1. oxygen interstitial close to the amorphous HfO2/amorphous InGaZn4O7 interface, 2.4 Å into the amorphous HfO2 from interface 1, bonded to 3 Hf + 1 O at charge +2, bonded to 4 Hf at charge -2: TASK (remark: one site in one model; one charge is only metastable; the glass itself may hold the carrier; the defect moves or rebonds away from this site; the same calculation in HSE06 missed its lab check) transition level above valence band of amorphous InGaZn4O7 (+2/0) 0.00 eV
2. substitutional C on an O site with added H near the amorphous Al2O3/amorphous InGaZn4O7 interface, 0.3 Å into the amorphous Al2O3 from interface 1: TASK (remark: one site in one model; includes a wider rearrangement of the stack; the same calculation in HSE06 missed its lab check) transition level above valence band of amorphous InGaZn4O7 (+3/+1) 1.30 eV